Computed values

When orthorhombic LiMnSnS<sub>4</sub> (Imma, #74) is calculated with r2SCAN, the Mn-projected spin moment magnitude from a calculation with spin-orbit coupling is 3.68 μ_B.
When orthorhombic La<sub>2</sub>Al<sub>2</sub>GeS<sub>8</sub> (Cmc2<sub>1</sub>, #36) is calculated with r2SCAN, the V/N is 23 Å³ per atom.
When triclinic C<sub>14</sub>H<sub>7</sub>N<sub>4</sub>O<sub>12</sub>Rb (P-1, #2) is calculated with r2SCAN+rVV10, the Pugh ratio (K/G) is 2.56, the longitudinal sound velocity is 3.27 km s⁻¹, the speed of sound (transverse waves) is 1.66 km s⁻¹, the average sound velocity is 1.86 km s⁻¹, the Debye temperature is 247 K and the κ<sub>min</sub> is 0.73 W/(m·K).
When C11H10Br2O2 (P-1) is calculated with r2SCAN+rVV10, the per-atom electron population of the occupied C(2p) states is 2.7, the occupied C 2p band centre relative to the VBM is -4.51 eV, the per-atom electron population of the occupied H(1s) states is 0.7, the occupied H 1s band centre relative to the VBM is -4.97 eV, the per-atom electron population of the occupied O(2p) states is 4.5 and the occupied O 2p band centre relative to the VBM is -3.69 eV.